Calculated properties

r²SCAN gives niobium-doped WSe₂ with a dopant concentration of 10^19 cm⁻³, annealed at 425 °C after growth at 1000 °C, an anion share of 0.3 and a hydrogen partial pressure of 10^−3.5 bar (remark: an upper limit) a log10 of the compensating charge per cm³ of 12.